Q: What does transition-state theory on RPBE with r2SCAN+rVV10's prefactor give for a single Bi adatom at an A step (with a square microfacet) of Al(111) (remark: the same calculation in r2SCAN+rVV10 missed its lab check on barriers)?
A: The rate per path of hopping along the step's foot (25 °C) is 4.7e+06 s⁻¹, the rate per path of hopping along the step's foot (100 °C) is 6e+07 s⁻¹, the rate per path of hopping along the step's foot (250 °C) is 1.1e+09 s⁻¹ and the rate per path of hopping along the step's foot (400 °C) is 5.4e+09 s⁻¹.

Q: What does transition-state theory on RPBE give for a single Fe adatom at a close-packed step of fcc Co(100) (remark: the same calculation in r2SCAN+rVV10 missed its lab check on barriers)?
A: The rate per path of hopping along the step's foot (25 °C) is 3.6e+07 s⁻¹, the rate per path of hopping along the step's foot (100 °C) is 3.5e+08 s⁻¹, the rate per path of hopping along the step's foot (250 °C) is 4.8e+09 s⁻¹ and the rate per path of hopping along the step's foot (400 °C) is 2e+10 s⁻¹.

Task: estimate the transition-state theory on PBEsol with r2SCAN+rVV10's prefactor result for a single Ni adatom at a close-packed step of Ir(100) (remark: the same calculation in r2SCAN+rVV10 missed its lab check on barriers; functionals disagree on its spin).
Answer: rate per path of hopping along the step's foot (25 °C) 0.065 s⁻¹, rate per path of hopping along the step's foot (100 °C) 44 s⁻¹, rate per path of hopping along the step's foot (250 °C) 74000 s⁻¹ and rate per path of hopping along the step's foot (400 °C) 4.6e+06 s⁻¹

Task: estimate the transition-state theory on PBEsol with r2SCAN+rVV10's prefactor result for isolated Sn(ads) at step B (triangular microfacet) of Ag(111) (remark: the same calculation in r2SCAN+rVV10 missed its lab check on barriers; the adatom is metastable, as it's lower once it enters or rearranges the surface).
Answer: rate per path of hopping along the step's foot (25 °C) 1.3e+06 s⁻¹, rate per path of hopping along the step's foot (100 °C) 2.2e+07 s⁻¹, rate per path of hopping along the step's foot (250 °C) 5.4e+08 s⁻¹ and rate per path of hopping along the step's foot (400 °C) 3.2e+09 s⁻¹

Task: estimate the transition-state theory on r2SCAN+rVV10 result for a single Sn adatom at a close-packed step of Pt(100) (remark: this method missed its lab check on barriers; the program warned about an electronic state).
Answer: rate per path of hopping along the step's foot (25 °C) 15000 s⁻¹, rate per path of hopping along the step's foot (100 °C) 680000 s⁻¹, rate per path of hopping along the step's foot (250 °C) 5.4e+07 s⁻¹ and rate per path of hopping along the step's foot (400 °C) 6.1e+08 s⁻¹

Task: estimate the transition-state theory on PBEsol result for the isolated Ag adatom on Ru(0001) at an A step (square microfacet) (remark: the same calculation in r2SCAN+rVV10 missed its lab check on barriers).
Answer: rate per path of hopping along the step's foot (25 °C) 9.5e+06 s⁻¹, rate per path of hopping along the step's foot (100 °C) 1.2e+08 s⁻¹, rate per path of hopping along the step's foot (250 °C) 2.2e+09 s⁻¹ and rate per path of hopping along the step's foot (400 °C) 1.1e+10 s⁻¹

Q: What does transition-state theory on RPBE with r2SCAN+rVV10's prefactor give for a single Nb adatom at a close-packed step of W(110) (remark: the same calculation in r2SCAN+rVV10 missed its lab check on barriers)?
A: The rate per path of hopping along the step's foot (25 °C) is 8.8 s⁻¹, the rate per path of hopping along the step's foot (100 °C) is 1800 s⁻¹, the rate per path of hopping along the step's foot (250 °C) is 780000 s⁻¹ and the rate per path of hopping along the step's foot (400 °C) is 2.3e+07 s⁻¹.

Task: estimate the transition-state theory on r2SCAN+rVV10 with PBEsol's prefactor result for an isolated Au adatom at a close-packed step edge of Ta(110) (remark: this method missed its lab check on barriers; the slab's magnetism may be an artefact).
Answer: rate per path of hopping along the step's foot (25 °C) 23000 s⁻¹, rate per path of hopping along the step's foot (100 °C) 860000 s⁻¹, rate per path of hopping along the step's foot (250 °C) 5.3e+07 s⁻¹ and rate per path of hopping along the step's foot (400 °C) 5.2e+08 s⁻¹